1. CuMoO6Ta in P21212, spin-unpolarized: r2SCAN theoretical band gap 0.3 eV
2. BaBiIO2 in Pnma: HSE06+D3 theoretical band gap 4.2 eV